DFT results

w-CuI with a 180° domain wall on (10-10), zigzag domain wall with the IDB* atomic structure by GGA-PBEsol (remark: not checked against measurements) → polarization jump across the domain wall 53.7 μC/cm2
(010) 180° DW in polar Pca21-phase HfO2, with the tetragonal pattern reversed and the polar layers shifted by half a cell, at +2% biaxial strain across the polar axis by GGA-PBEsol (remark: not checked against measurements) → polarization discontinuity across the wall, O retained in its cation tetrahedron 94.2 μC/cm2
the 180° domain wall on (110) in polar orthorhombic (Pca21) Hf0.75Zr0.25O2, with the tetragonal pattern kept and the polar layers shifted by half a cell, cations ordered with one Zr in each 12-atom cell by r²SCAN+rVV10 (remark: not checked against measurements) → polarization discontinuity across the wall, O retained in its cation tetrahedron 108.0 μC/cm2, excess length normal to the domain wall 9 pm
(100) 180° DW in polar Pca21-phase ZrO2, wall preserving the tetragonal pattern but offsetting the polar layers by half a cell, Δa/a = 0% and Δb/b = -1.5% at right angles to the polar axis by r²SCAN+rVV10 (remark: not checked against measurements) → polarization discontinuity across the wall, O retained in its cation tetrahedron 113.4 μC/cm2, excess length normal to the domain wall 9 pm
(100) 180° DW in polar Pca21-phase Hf0.5Zr0.5O2, with the tetragonal pattern reversed and the polar layers shifted by half a cell, cations ordered in planes that alternate along c by r²SCAN (remark: not checked against measurements) → polarization discontinuity across the wall, O retained in its cation tetrahedron 103.7 μC/cm2
w-AgI with a 180° domain wall on (10-10), IDB* model of the zigzag inversion domain boundary, ε_11 = ε_22 = -3% (3 = polar axis) by r²SCAN+rVV10 (remark: not checked against measurements) → polarization jump across the domain wall 50.5 μC/cm2
w-CuBr with a 180° domain wall on (10-10), zigzag domain wall with the IDB* atomic structure by r²SCAN+rVV10 (remark: not checked against measurements) → polarization jump across the domain wall 60.5 μC/cm2
the 180° domain wall on (100) in tetragonal PbTiO3, at +2% biaxial strain across the polar axis by r²SCAN (remark: not checked against measurements) → polarization jump across the domain wall 201.6 μC/cm2